| Formula | Space group | Functional | Result | measured |
|---|---|---|---|---|
| LaBi3Cr4O12 | Pm | r2SCAN+U shifted to the HSE06 gap | refractive index at long wavelengths 2.45; electronic permittivity 6.01; refractive index at 589 nm 2.55; birefringence at long wavelengths 0.024; birefringence at 589 nm 0.026; Abbe number 20 | - |
| As2 S1 Te2 | P-1 | r2SCAN+rVV10 shifted to the HSE06 gap | refractive index at long wavelengths 3.43; electronic permittivity 11.7; refractive index at 589 nm 4.12; birefringence at long wavelengths 0.433; birefringence at 589 nm 0.882; onset of direct absorption at 1 per μm 1.02 eV | - |
| Bi3 Cl4 O4 Y1 | Pmm2 | r2SCAN+rVV10 shifted to the HSE06 gap | refractive index at long wavelengths 2.24; electronic permittivity 5.02; refractive index at 589 nm 2.31; birefringence at long wavelengths 0.127; birefringence at 589 nm 0.139; Abbe number 25 | - |
| Na2MgCrF7 weberite | - | r2SCAN+U shifted to the HSE06 gap | refractive index at long wavelengths 1.41; electronic permittivity 2.00; refractive index at 589 nm 1.42; birefringence at long wavelengths 0.009; birefringence at 589 nm 0.010; Abbe number 80 | - |
| Br4 Ge19 P4 | P-43n | r2SCAN shifted to the HSE06 gap | refractive index at long wavelengths 3.45; electronic permittivity 11.9; refractive index at 589 nm 4.12; onset of direct absorption at 1 per μm 2.38 eV; computed onset above band gap 0.10 eV; onset of direct absorption at 10 per μm 2.44 eV | - |
| Au2InAlTe4 | I-4 | r2SCAN+rVV10 shifted to the HSE06 gap | refractive index at long wavelengths 3.40; electronic permittivity 11.5; refractive index at 589 nm 4.32; birefringence at long wavelengths 0.015; birefringence at 589 nm 0.270; onset of direct absorption at 1 per μm 0.72 eV | - |
| F8 Fr1 Tc1 | P4/nmm | r2SCAN shifted to the HSE06 gap+SOC | refractive index at long wavelengths 1.78; electronic permittivity 3.16; refractive index at 589 nm 1.84; birefringence at long wavelengths 0.035; birefringence at 589 nm 0.024; onset of direct absorption at 1 per μm 2.96 eV | - |
| C15H21NO2 | P-1 | r2SCAN+rVV10 shifted to the HSE06 gap | refractive index at long wavelengths 1.68; electronic permittivity 2.84; refractive index at 589 nm 1.71; birefringence at long wavelengths 0.180; birefringence at 589 nm 0.200; Abbe number 38 | - |
| Bi2 Se3 | P-3m1 | r2SCAN+rVV10 shifted to the HSE06 gap | refractive index at long wavelengths 3.90; electronic permittivity 15.2; refractive index at 589 nm 5.40; birefringence at long wavelengths 0.196; birefringence at 589 nm 1.024; onset of direct absorption at 1 per μm 1.38 eV | Bi2 Se3 (phase not stated): electronic permittivity 29 (in the basal plane, 15 K, infrared reflectance) |
| Co1 Pd2 Rb2 S4 | Fmmm | r2SCAN+rVV10 shifted to the HSE06 gap | refractive index at long wavelengths 2.50; electronic permittivity 6.24; refractive index at 589 nm 2.91; birefringence at long wavelengths 0.204; birefringence at 589 nm 0.343; onset of direct absorption at 1 per μm 2.09 eV | - |
| Ba1 O6 Sr1 W1 Y1 | P-1 | r2SCAN+U shifted to the HSE06 gap | refractive index at long wavelengths 2.20; electronic permittivity 4.83; refractive index at 589 nm 2.37; birefringence at long wavelengths 0.061; birefringence at 589 nm 0.827; onset of direct absorption at 1 per μm 1.57 eV | - |
| Ge3As4 | P-43m | r2SCAN shifted to the HSE06 gap | refractive index at long wavelengths 4.01; electronic permittivity 16.1; refractive index at 589 nm 4.77; onset of direct absorption at 1 per μm 1.10 eV; computed onset above band gap 0.46 eV; onset of direct absorption at 10 per μm 1.66 eV | - |